DFT results

r²SCAN predicts that C1 Ir6 Zr2 (space group Fm-3m, no. 225) (no spin) has an E_f of -0.66 eV/atom. r²SCAN gives H6 Mn1 Na1 Sr2 (space group Fm-3m, no. 225) an E_f of -0.43 eV/atom. Measurements on FeSiO3 (phase not stated) find a formation enthalpy of -1155 kJ/mol (298 K). r²SCAN+U gives C2/c iron(II) metasilicate clinopyroxene an E_f of -2.48 eV/atom. r²SCAN+rVV10 predicts that Cl2 Se2 V1 W1 (space group P3m1, no. 156) has an E_f of -1.17 eV/atom.